formula & space group & functional & remark & highest-frequency Γ mode without LO–TO splitting [cm⁻¹] \\
\hline
Pt3Se8 & R-3 & DFT (r2SCAN) & without LO-TO splitting & 216 \\